We ran HSEsol on TiO2-II (Pbcn) (-1% biaxial strain in the (001) plane) and found that its calculated smallest valence-to-conduction band gap at the same k-point is 4.088 eV. As measured, unstrained TiO2 (anatase, I41/amd) has a smallest direct gap of 3.5 eV.
We ran HSE06@PBE on LiLa$_{4}$AuO$_{8}$ (Cmmm, orthorhombic) (uniaxial strain ∥ [001]: +4.5%, transverse dimensions constant) and found that its calculated smallest valence-to-conduction band gap at the same k-point is 3.344 eV.
When ordered Sn$_{0.125}$Si$_{0.875}$ (P3m1, trigonal) is calculated with LAK (remark: doubtful: the gap is so narrow that the bands may be crossed or inverted), the calculated smallest valence-to-conduction band gap at the same k-point is 0.534 eV.
When InBN2 (R3m) is calculated with HSE06@PBE, the calculated smallest valence-to-conduction band gap at the same k-point is 1.899 eV.
We ran vdW-DF-C09 on MgCdZnO$_{3}$ (P2$_{1}$, monoclinic) ((001)-plane biaxial strain: +3%, cell clamped out of plane) and found that its calculated smallest valence-to-conduction band gap at the same k-point is 0.901 eV.
When In$_{2}$AlAs$_{3}$ (P3m1, trigonal) is calculated with HSEsol, the calculated smallest valence-to-conduction band gap at the same k-point is 0.869 eV.
When ordered W$_{0.5}$Mo$_{0.5}$S$_{1.5}$Se$_{0.5}$ (P3m1, trigonal) ((0001) in-plane biaxial strain of -1.6%) is calculated with HSE06@PBE, the calculated smallest valence-to-conduction band gap at the same k-point is 1.646 eV.
We ran B3LYP on K$_{4}$ZnP$_{2}$ (R$\bar{3}$m, rhombohedral) ((0001) in-plane biaxial strain of +3%) and found that its calculated smallest valence-to-conduction band gap at the same k-point is 2.078 eV.